{"compound": "Al(C2H5)Cl adsorbed on Al/Ni-terminated NiAl(110)", "method": "rev-vdW-DF2", "net Bader charge of the adsorbate [e]": 0.30, "ΔΦ_ads at an area of 0.94 nm² per adsorbate [eV]": -0.13, "highest-frequency harmonic mode of the adsorbate [cm-1]": 2973}
{"compound": "NH₃ on the (0001) surface of low quartz, α-SiO₂, with 9.7 F per nm²", "system": "adsorbed as the whole molecule, 0.70 per square nanometre", "method": "HSE06-D3//r2SCAN+rVV10", "remark": "not checked against measurements", "E_ads (negative for stable adsorption) [eV]": -0.62}
{"compound": "bare Mo(110)", "system": "C atom (in C4H9S; bonded to 2 H, C and S) of reacted BuSH (split into C4H9S (on Mo) and H (on Mo)), coverage 0.89 per nm²", "method": "PBEsol ΔSCF on r2SCAN+rVV10 geometries", "remark": "not checked against measurements; other products may be lower", "core-level C 1s binding-energy shift (relative to C bonded to 2 H, C and S in gaseous BuSH, after adding the adsorbate-free surface's work function) [eV]": -1.76}
{"compound": "gaseous MoOBr", "system": "name: bromooxomolybdenum", "method": "PBE0-D3(BJ)//ωB97X-D3(BJ)", "remark": "not checked against measurements", "vertical ionisation energy (VIE) [eV]": 8.39, "adiabatic ionisation potential (AIP) [eV]": 8.21, "EA_v [eV]": 1.29}
{"compound": "gas-phase reaction Sb(OMe)3 + H2O → Sb(OH)(OMe)2 + MeOH", "method": "PBE0-D3(BJ)", "remark": "not checked against measurements", "ΔH(298 K) of reaction [kJ/mol]": -1.0, "molar reaction entropy Δ_rS_m at 298 K and 1 bar [J/(mol K)]": 18}
{"compound": "amorphous Al₂O₃ with 7.2 OH/nm²", "system": "reaction O-H* + Mo(MeCp)(CO)2(NO) → O-Mo(CO)2(NO)* + MeCpH (Mo(MeCp)(CO)2(NO) = dicarbonyl(methylcyclopentadienyl)(nitrosyl)molybdenum) at a full inhibitor layer of bis(dimethylamino)dimethylsilane (bound by SiMe2(NMe2)2 + H* → SiC4H12N* + C2H7N; 1.8 per nm²), surface cell area 1.11 nm², p = 10 Pa", "method": "transition-state theory on rev-vdW-DF2//r2SCAN+rVV10", "remark": "not checked against measurements; an unconfirmed saddle; one patch of a glass that a learned potential made; the slab has a lower form; with estimated vibrations", "lg(k/s⁻¹) for the reaction starting from the adsorbed state, 250 °C": -10.1}
{"compound": "CF₃ on the (111) surface of rhodium precovered with 4.0 iodine atoms per nm²", "system": "simulation cell of 1.01 nm² in the surface plane", "method": "RPBE//rev-vdW-DF2", "remark": "the same calculation in rev-vdW-DF2 missed its lab check on clean surfaces", "formation energy referenced to gas-phase HF, CH₄ and H₂ [eV]": 3.18, "adsorption energy relative to that on the clean surface (positive = destabilized) [eV]": 0.20}
{"compound": "4-layer MoSe₂ nanosheet with AbA–BcB–AbA–BcB interlayer registry", "system": "stacking listed bottom to top, anions in uppercase, symmetric dual-gate doping, electronic temperature 300 K, fixed atomic positions, step = top minus bottom vacuum potential, both extrapolated to the midplane between the outermost atoms", "method": "rev-vdW-DF2", "remark": "the same calculation in r2SCAN+rVV10 missed its lab check", "potential step at an electron density of 3×10¹³ cm⁻² [mV]": -37.1}
{"compound": "two-atom system of uncharged Hf and W in free space", "system": "lowest-energy state found, with respect to the isolated atoms", "method": "scalar-relativistic PBE0", "remark": "not checked against measurements; lacks spin-orbit coupling, which matters here", "interatomic potential at 1.8 Å [eV]": 1.300, "interatomic potential at 2 Å [eV]": -1.874, "interatomic potential at 2.2 Å [eV]": -2.654}
{"compound": "production of NSi₂H₆⁻ plus SiH₃ by dissociative attachment of a free electron to vapor-phase SiH₃(NSi₂H₆)", "method": "r2SCAN-D4//ωB97X-D3(BJ)", "remark": "not checked against measurements", "thermochemical threshold at 0 K [eV]": 1.43}
{"compound": "reaction Ru(cymene)(chd)* + O* → Ru(chd)* + cyclo[C(CH(CH3)2)CH(O)CHC(CH3)CHCH]* on Ru(0001)", "system": "chd: 1,3-cyclohexadiene, cymene: p-cymene", "method": "optB88-vdW//rev-vdW-DF2", "remark": "the same calculation in rev-vdW-DF2 missed its lab check; only an estimate, as no saddle converged", "transition-state energy relative to the separately adsorbed reactants [eV]": 1.50}
{"compound": "amorphous phase of In-Ga-Zn-O with 1:1:2 cation stoichiometry", "system": "O atom (neighbours Ga at 1.87 Å (which has 4 O), Zn at 2.01 Å (4 O), Ga at 2.15 Å (5 O), In at 2.22 Å (5 O)), pristine structure from quench run 3, 1 eV line broadening, absolute energy scale set by the measured peak of ZnO", "method": "LAK with a full core hole on r2SCAN geometries", "remark": "such values missed their lab check; a learned potential made the glass", "rising-edge energy at 0.25 Mb in the O K-edge absorption spectrum [eV]": 532.34, "absorption-weighted mean photon energy ⟨E⟩ at the O K edge from 528 to 548 eV [eV]": 538.61, "location of the 1st of 3 maxima in the O K-edge absorption cross-section [eV]": 534.3, "energy of the 2nd of 3 peaks in the O K-edge XANES [eV]": 536.2, "energy of the 3rd of 3 absorption maxima at the oxygen K edge [eV]": 538.1}
{"compound": "antipolar Pbca HfO₂ (201) slab in vacuum (5 cation layers)", "system": "indices defined for lattice constants 10.0, 5.2, 5.0 Å, nothing adsorbed", "method": "r2SCAN+rVV10", "remark": "not checked against measurements; it may have no barrier to the lower form; only metastable; the k-mesh can miss a band edge", "ionisation potential referenced to the higher of the two faces' vacuum levels [eV]": 6.27, "E_vac − E_VBM at the surface with the lower E_vac [eV]": 5.94, "χ (face with higher E_vac) [eV]": 2.49, "electron affinity (EA) on the lower-vacuum-level side [eV]": 2.16, "calculated energy band gap (counting any surface states) [eV]": 3.78}
{"compound": "gaseous NbF5(CO)⁺", "system": "doublet, rearranged, cation of: carbonylpentafluoroniobium", "method": "ωB97X-D3(BJ)", "d_min(Nb–F) [angstrom]": 1.788, "d(Nb–C) [angstrom]": 3.516}
{"compound": "half-Heusler CuMgSb", "method": "PBEsol + Boltzmann transport with electron-phonon scattering", "remark": "the same calculation in r2SCAN missed its lab check", "phonon contribution to the electrical resistivity at 295 K [uOhm cm]": 18.0, "phonon-limited electron mean free path at 295 K, calculated as ρλ divided by the phonon-limited resistivity [nm]": 22.0}
{"compound": "wurtzite gallium nitride", "system": "W_{Ga}", "method": "DFT-r2SCAN", "Bader charge on W for defect charge state q = +3 [e]": 2.53, "Bader charge on W for defect charge state q = +2 [e]": 2.27, "Bader charge on W for defect charge state q = +1 [e]": 1.96}
{"compound": "nitrogen-on-oxygen substitutional defect in InGaZnO₄ (amorphous)", "system": "O site with Zn–O = 1.96 Å and In–O = 2.03, 2.08 Å before defect formation, E_F = E_CBM, chemical potentials from ½N₂ and ½O₂", "method": "HSE06 (relaxed in HSE06)", "remark": "a learned potential made the glass; not checked against measurements, and a related check on crystals missed; one site in one model", "energy required to form the defect in charge state +1 [eV]": 5.81, "energy required to form the defect in charge state 0 [eV]": 4.39, "energy required to form the defect in charge state -1 [eV]": 4.22}
{"compound": "the reaction cyclo[C(CH2CH3)(SiI)CHCHCHCH]* → cyclo[C(CH2CH3)(Si)CHCHCHCH]* + I* on Si-terminated CoSi2(111)", "method": "harmonic transition-state theory on optB88-vdW//rev-vdW-DF2", "remark": "the same calculation in rev-vdW-DF2 missed its lab check on barriers; the saddle has no imaginary mode on a rigid slab; an earlier saddle may be higher", "log10(k_1/s⁻¹), forward step, T = 200 °C": 9.5, "log10(k_1/s⁻¹), forward step, T = 300 °C": 10.4, "log10(k_1/s⁻¹), forward step, T = 400 °C": 11.0, "log10 of the backward rate constant in site⁻¹ s⁻¹ at 300 °C and unit coverages": 6.9}
{"compound": "phosphosilicate glass (P/Si molar ratio 0.125, simulated as Si₃₂P₄O₇₄)", "system": "reaction P-O + HF → P-F + H-O of one molecule with one P-O bond, for one 1.58 Å P–O bond chosen for a low-energy transition state, attacked P bonded to 4 O, leaving O bonded to 1 P and 1 Si with a bond angle of 137°", "method": "r2SCAN+rVV10", "remark": "the glass is a bond-switching model; other bonds change too; the highest of 2 saddles; the H passes by way of another atom; a higher saddle may lie on the way", "ΔZPE‡ relative to the separated gas molecule and glass host [eV]": 0.08}
{"compound": "klockmannite copper(II) selenide", "system": "structure optimized with r2SCAN", "method": "HSE06 + Boltzmann transport with a constant mean free path", "remark": "the same calculation in r2SCAN missed its lab check; so anisotropic that a polycrystal's value can lie far from the mean", "1/(e·abs(mean R_H)) at 295 K [×10²² cm⁻³]": 1.08, "Hall-effect mobility at 295 K per nm of carrier mean free path [cm² V⁻¹ s⁻¹]": 2.36}
{"compound": "gaseous RhO", "system": "name: rhodium monoxide", "method": "ωB97M-V//ωB97X-D3(BJ)", "Rh 5s AO contribution to the excess-electron MO (optimized anion) [%]": 70, "Rh 4d AO contribution to the excess-electron MO (optimized anion) [%]": 19, "O 2p AO contribution to the excess-electron MO (optimized anion) [%]": 7, "fraction of the excess-electron orbital not spanned by the occupied free-atom shells at the anion equilibrium geometry [%]": 4, "RMS radius of the excess-electron orbital in the relaxed anion [angstrom]": 2.0}
{"compound": "wurtzite aluminum nitride", "system": "Cd_{Al}, charge state -1, free-carrier scattering neglected, defect concentration 1 × 10²⁰ cm⁻³", "method": "PBEsol (partly with r2SCAN force constants) + T-matrix and Boltzmann transport", "remark": "the same calculation in r2SCAN missed its lab check on dopants that give free carriers; the defect's scattering is probably a little low; from a small supercell, whose images affect the defect strongly", "mean defect scattering rate of 2 THz phonons [ns⁻¹]": 4.3, "mean defect scattering rate of 3 THz phonons [ns⁻¹]": 290, "mean defect scattering rate of 4 THz phonons [ns⁻¹]": 170, "mean defect scattering rate of 6 THz phonons [ns⁻¹]": 59, "mean defect scattering rate of 8 THz phonons [ns⁻¹]": 92, "mean defect scattering rate of 12 THz phonons [ns⁻¹]": 93}
{"compound": "amorphous Ga2O3", "system": "Ga atom (neighbours O at 1.82, 1.89, 1.95, 2.04 and 2.04 Å; nearest metal Ga at 3.11 Å; 2.0 Å from the defect) at an O vacancy (charge +2; the missing O was bonded to 3 Ga; nearest metals Ga at 1.7 Å, Ga at 2.0 Å, Ga at 2.0 Å, Ga at 3.0 Å and Ga at 3.5 Å)", "method": "HSE06 on r2SCAN geometries", "remark": "such values missed their lab check; a learned potential made the glass; includes a lasting rearrangement of the glass; the sign means little, as η is near 1", "nuclear quadrupole coupling constant C_Q of ⁷¹Ga [MHz]": -9.9, "η_Q": 0.97}
{"compound": "the Σ11 (332)[1-10] symmetric tilt grain boundary in rock-salt MgO", "method": "DFT-HSE06", "remark": "from thin grains and few k-points, so it can be tenths of an eV off; the two grains' band edges are offset, which narrows the gap", "calculated bandgap [eV]": 4.43, "highest occupied level relative to the bulk valence band maximum [eV]": 0.80, "lowest unoccupied level relative to the bulk conduction band minimum [eV]": -1.26}